Computed values

[r2SCAN] orthorhombic La-Mg-Ir-Cu compound La2Mg4IrCu (space group #38): electric field gradient Vzz at Cu = 5.27 ×10²¹ V/m², quadrupole asymmetry parameter for copper = 0.59, unsigned quadrupole coupling constant (QCC) of Cu = 28.1 MHz, highest NQR transition frequency for Cu = 14.8 MHz
[r2SCAN] hexagonal scandium silver germanide ScAgGe (space group #187): electric field gradient Vzz at Ag = -2.17 ×10²¹ V/m², quadrupole asymmetry parameter for silver = 0.00, electric field gradient Vzz at Ge = 12.0 ×10²¹ V/m², quadrupole asymmetry parameter for germanium = 0.00, unsigned quadrupole coupling constant (QCC) of Ge = 57.1 MHz, highest NQR transition frequency for Ge = 9.51 MHz